Formula & Symmetry & System & Method & Remark & Result \\
\hline
amorphous indium gallium oxide with an atomic In:Ga ratio of 1:5 & - & In atom (with a share of the trapped electrons; neighbours O at 2.16, 2.16, 2.22 and 2.35 Å; nearest metal Ga at 2.66 Å; 5.17 Å from the defect) at interstitial H (charge -1; as a hydroxyl; nearest metals Ga at 2.5 Å, In at 2.7 Å, Ga at 2.7 Å, Ga at 2.9 Å and Ga at 2.9 Å) & r²SCAN & a learned potential made the glass; metals trap two of the electrons, and in HSE06 such forms are almost never as stable as charge +1 & s-electron gain inside the atomic sphere vs. the same atom with no defect 0.14 \\
α-alumina & - & Cu-Zn pair (Cu$_\text{i}$–Zn$_\text{Al}$), charge +1, spin 1/2, about C1 symmetry, nucleus: O with 3 Al at 1.86 to 2.07 Å, 1 Cu at 1.95 Å and 1 Zn at 2.13 Å, 1.95 Å from the atom with the most spin & r2SCAN on HSE06 geometries & - & net unpaired spin inside the atomic Voronoi polyhedron 0.100 electrons \\
rutile tin dioxide & - & Cd substitutional on Sn (Cd$_\text{Sn}$), charge +1, spin 3/2, about C1 symmetry, nucleus: Sn with 6 O at 2.05 to 2.07 Å, 3.77 Å from the atom with the most spin, mean of 2 alike & HSE & the isotropic part lacks core polarization & principal ¹¹⁹Sn hyperfine coupling constant of smallest magnitude 46.7 MHz; A(¹¹⁹Sn) principal value (middle in magnitude) 49.5 MHz; principal ¹¹⁹Sn hyperfine coupling constant of largest magnitude 50.2 MHz \\
GaF$_3$ (amorphous) & - & reaction Ga(NH3)* + NH3(g) → Ga(NH3)2* at a top Ga atom (originally bonded to 5 F), 1.39 nm² surface cell & HSE06-D3(BJ)//r2SCAN+rVV10 & not checked against measurements; one site of one small amorphous model & reaction energy of the ligand's uptake -1.63 eV \\
short-circuited Rh/o-Hf$_{0.5}$Zr$_{0.5}$O$_2$/Rh heterostructure (polar Pca2_1 phase, all layers (111)-oriented) & - & 6 cation planes thick, ordered alloy, fcc Rh strained to fit the film, abrupt single-domain model, polarization counted from cubic fluorite, with 1/2 O removed and 1/2 F added for each outermost cation at its top interface, polarized away from the top interface & PBEsol with a finer k-mesh on r2SCAN+rVV10 geometries & the same calculation in HSE06 missed its lab check & conduction-band offset from the electrode Fermi level (P away from the interface) 1.51 eV; n-type Schottky barrier with polarisation pointing towards the interface 1.89 eV; φ$_{Bp}$ at the interface where P points from the electrode into the film 2.48 eV; p-type Schottky barrier with polarisation pointing towards the interface 2.10 eV \\
zirconium silicate & I4$_1$/amd & H-vacancy pair (H$_\text{i}$–v$_\text{O}$), charge -2, C1 symmetry, local vibrational mode: the only one, mainly a stretch of Zr-H & HSE06 at r2SCAN's lattice & - & harmonic frequency calculated in the 96-atom host supercell with one k-point 1705 cm-1 \\
NO adsorbed on Hf/N-terminated HfN(100) & - & - & rev-vdW-DF2 & - & shortest adsorbate-to-substrate N–Hf bond distance 1.96 Å; shortest adsorbate-to-substrate O–Hf bond distance 2.06 Å; d(N–O) in the adsorbate 1.36 Å \\
V_O with NH added near the interface between amorphous HfO$_2$ and monolayer WS$_2$ & - & 1.1 Å into the a-HfO$_2$ from interface 1 & r2SCAN+rVV10 & one site in one model; one charge is only metastable; the glass itself may hold the carrier; the passivant doesn't stay bonded at the defect; the same calculation in HSE06 missed its lab check & E$_t$ − E$_V$ (+3/+2, ML WS$_2$) -0.90 eV \\
α-cristobalite SiO$_2$(101) surface with 4.9 single silanol groups per nm² & - & band of the bend of OH bonded to Si (mixed with the Si-O stretch of OH bonded to Si; the higher in wavenumber of 2 such; one mode per cell) at the reacting site before the step O-HfCl3* + MeNH2 → O-HfCl2(NHMe)* + HCl (earlier: HfCl4 binds at O-H and loses Cl as HCl), cell area 1.6 nm² & GGA-PBEsol & not checked against measurements; rough, from few k-points & integrated IR absorption intensity per cell, summed over both in-plane polarisations 93 km/mol \\
layered hexagonal (held flat) AlN with Mg on 12.5% of the cation sites and Hf on 12.5% of the cation sites, with the dopants filling whole columns along c & - & relaxed lattice, Al$_{36}$Mg$_6$Hf$_6$N$_{48}$ simulation cell & r2SCAN+rVV10 & - & ECN(N) 4.4; average bond length of N 1.981 Å \\
substitutional potassium on an tantalum site in a-Ru$_{37}$Ta$_{37}$N$_{26}$ & - & sample mean, one value per site & r²SCAN & a learned potential made the glass & net Bader charge of K 0.68 e; volume assigned to potassium by Bader partitioning of the charge density 15.0 Å^3; atomic magnetic moment of K 0 μ_B; nearest-neighbor distance of K 2.51 Å \\
gaseous n-C6H14 & - & name: hexane & G0W0@ωB97X-D3(BJ)//ωB97X-D3(BJ) & - & binding energy of occupied level 7 counted down from the HOMO, degenerate levels counted once 13.5 eV; binding energy of occupied level 8 counted down from the HOMO, degenerate levels counted once 13.5 eV; binding energy of occupied level 9 counted down from the HOMO, degenerate levels counted once 14.2 eV; binding energy of occupied level 10 counted down from the HOMO, degenerate levels counted once 14.7 eV; binding energy of occupied level 11 counted down from the HOMO, degenerate levels counted once 15.1 eV; binding energy of occupied level 12 counted down from the HOMO, degenerate levels counted once 15.5 eV \\